{"formula": "monoclinic hafnium oxide", "sg": "P21/c, monoclinic", "case": "molybdenum in an interstitial position, net spin moment: 1 μB for charge +1, 0 μB for charge 0", "xc": "r2SCAN", "remark": "the spin is unsure; the host also self-traps holes; such energies were too low in their lab check", "vertical emission energy for radiative capture of a hole by the defect in charge state 0 [eV]": 2.78, "E_abs for hole photoemission to the valence band from q = +1 (vertical) [eV]": 4.34}